Computed values

rev-vdW-DF2 predicts that O<sub>3</sub>* → O<sub>2</sub>* + O* on Rh(111) precovered with 9.9 CO/nm² (periodic surface cell of 1.01 square nanometres) has a breaking O–O bond length in the transition state of 1.51 angstrom, a transition-state imaginary-mode wavenumber with immobile slab atoms, sign dropped of 237 cm-1, a net QTAIM charge on the adsorbate in the transition state of -0.69 e and a ZPE correction to the forward barrier of -0.02 eV.